DFT results

* bare Ge(100), with buckled dimers (p(2×2)), surface Ge atom (bonded to 3 Ge, and to Mg of the adsorbate; 0.3 Å below the adsorbate-free surface's top heavy atom) beside intact adsorbed MgCp2, coverage 0.78 per nm²: HSE06 ΔSCF on r2SCAN+rVV10 geometries (remark: its lab check passed, but had no case like this; partly dissociated, with a bond stretched by over 18%; a 3p hole stands in for the 3d one) BE(Ge 3d5/2) relative to E_vac of the surface prior to adsorption (single-line experimental calibration) 33.40 eV, binding energy offset of the germanium 3d5/2 photoemission peak from the substrate's own peak -0.42 eV